Simulation summary

According to rVV10, a Sr-for-Y substitution (SrY) in trigonal Rh₃ZrY₂ in #164 (sublattice concentration 1/12) (remark: doubtful: it includes the strain energy of another functional's geometry) has a substitution energy of 1.43 eV.
According to r²SCAN, a (001) film of IrBiO4 (about 7 Å thick (on the ordered crystal's own axes), with As for the outermost Bi) (remark: doubtful: the gap is so narrow that the bands may be crossed or inverted) has a computed Eg of 0.05 eV.
According to TASK, a Gd-for-Ta substitution (GdTa) in M'-type yttrium orthotantalate (sublattice concentration 1/4) has a total magnetic moment per cell of 5 μ_B and a maximum local spin moment of 6.705 μ_B.
According to PET-OMAD-S (machine-learned potential), the (010) facet of orthorhombic GaSrSb in #62 (9.7 Å thin film) has an E_surf of 0.68 J/m².
According to r²SCAN, rhombohedral Y₈Ge₃TeSe₄ in #166 has a cell parameter a of 8.330 Å and a c lattice constant of 20.35 Å.
According to SevenNet-0 (machine-learned potential), Cr substituting for V in V3Te in Pm-3n (1 in 24) has a substitution energy of 0.36 eV.
According to HSE, a neutral As-site vacancy (VAs) (4-fold site) in tetragonal Zn₄CsAs₃ in #123 (pure-element reservoirs, 32-atom supercell) (remark: doubtful: it includes the strain energy of another functional's geometry) has a formation enthalpy of 2.35 eV.
According to PET-OMat-S (machine-learned potential), a Fe-for-Ir substitution (FeIr) in L12 Ir₃Ta (sublattice concentration 1/24) has a substitution energy of 0.77 eV.
At the r²SCAN level, an Ag-for-Mg substitution (AgMg) (next to 3 In, 3 Ir, 4 Mg and 1 Ni) in hexagonal In₂NiIrMg₄ in #187 (sublattice concentration 1/16) shows a cell parameter a of 4.535 Å, a c lattice constant of 8.410 Å, an average distance from the dopant site to its 11 nearest neighbors of 2.867 Å and a lattice volume change on a per-atom basis of -0.844 %.
According to HSE06+D3, a sheet of Cu2TeBr6 in R-3 (2 layers) has an EA of 4.20 eV.
According to GGA-PBEsol, a neutral Ag-site vacancy (VAg) in tetragonal ZnAgSr₂ in #123 (32 atoms per supercell) has an electronic DOS in a window of about ±0.4 eV centered on the Fermi energy of 0.735 states/eV per atom.
According to EAM (force field), trigonal W₈Ta₃Zr in #156 has a vt (polycrystal) of 2.448 km/s and a θD from elastic constants of 311.5 K.
According to r²SCAN, a neutral Si-on-Ge antisite (site 3 of 3) in Ge3Si in Pmc21 (32-atom cell) has an avg. 1NN radial relaxation around the defect (+ outward, − inward) of -0.039 Å and a maximum host-atom displacement of 0.039 Å.
According to GGA-PBEsol, triclinic ordered AlGaSe₀.₅Te₂.₅ in #1 (remark: doubtful: the gap is so narrow that the bands may be crossed or inverted) has a computed Eg of 0.14 eV.
At the HISS level, rhombohedral Cu₂PtSc₄Mg in #166 shows an electronic DOS in a window of about ±0.2 eV centered on the Fermi energy of 0.503 states/eV per atom.
According to HSE, tetragonal Sn₂Co₄YGe₄ in #121 (remark: doubtful: it includes the strain energy of another functional's geometry) has a formation energy of -0.15 eV atom⁻¹.
According to GGA-PBEsol, the (110) facet of CsCl-type neptunium monoarsenide (7.3 Å thin film) has a magnetic moment of 2.01 μB per atom.
At the r2SCAN+SOC level, a neutral Pd-site vacancy (VPd) in cubic PdIrTi₆ in #200 (32 atoms per supercell) shows an electronic DOS in a window of about ±0.4 eV centered on the Fermi energy of 1.338 states/eV per atom.
According to HSE, Ga substituting for In (site 3 of 3) in In6AlP7 in C2 (1 in 12) (remark: doubtful: it includes the strain energy of another functional's geometry) has a substitution energy of -0.24 eV.
At the optB88-vdW level, orthorhombic PtIr₃Zr₂Si₄ in #21 shows an electronic DOS in a window of about ±0.4 eV centered on the Fermi energy of 0.389 states/eV per atom.
According to BEEF-vdW, Ti4Mn3Pd in P4/mmm has a magnetic moment of 0.05 μB per atom.
According to GGA-PBEsol, a Mn-for-Fe substitution (MnFe) in tetragonal FeGa₃ (iron trigallide) in #136 (sublattice concentration 1/8) has a cell parameter a of 6.172 Å, a c lattice constant of 6.496 Å, an average distance from the dopant site to its 9 nearest neighbors of 2.440 Å and a lattice volume change on a per-atom basis of 0.436 %.
At the mBEEF level, hexagonal PdNbSi in #189 shows an electronic DOS in a window of about ±0.2 eV centered on the Fermi energy of 0.822 states/eV per atom.
At the r2SCAN+SOC level, tetragonal InAgAuPd in #119 (remark: doubtful: it includes the strain energy of another functional's geometry) shows a formation energy of -0.29 eV atom⁻¹.
According to r²SCAN, the (100) facet of tetragonal Ir₂NbTiY in #119 (4.3 Å thin film) has a vacuum work function of 3.92 eV.
At the r²SCAN level, the (11-20) facet of rhombohedral Cd₄BeSSe₄ in #160 (8.2 Å thin film) shows a computed Eg of 2.03 eV.
According to PET-OMat-S (machine-learned potential), orthorhombic ZnAg₆Au₅ in #71 has a G_VRH of 21.02 GPa, a Young's modulus (Voigt–Reuss–Hill average) of 59.09 GPa, a VRH Poisson's ratio of 0.406, a polycrystalline longitudinal sound velocity of 3.146 km/s, a vt (polycrystal) of 1.254 km/s and a θD from elastic constants of 162.7 K.
At the GGA-PBEsol level, Be substituting for Si in ZrSiO4 in I41/amd (25% Be) shows a total magnetic moment per cell of 2 μ_B and a maximum local spin moment of 0.313 μ_B.
At the MS0 level, the (100) facet of tetragonal Ti₃Ge₂ in #127 (6.7 Å thin film) (remark: doubtful: it includes the strain energy of another functional's geometry) shows an E_surf of 2.40 J/m².
According to LDA, the (100) surface of ScPt2Zn in I-4m2 (3.8 Å film) (remark: doubtful: it includes the strain energy of another functional's geometry) has an E_surf of 1.69 J/m².
According to N12, the neutral H interstitial (Hᵢ) in monoclinic Ba₂GeNAs in #11 (pure-element reservoirs, 40-atom supercell) (remark: doubtful: it includes the strain energy of another functional's geometry) has a formation enthalpy of 0.00 eV.
According to r2SCAN+rVV10, beta-sodium metagallate has a formation energy of -2.09 eV atom⁻¹.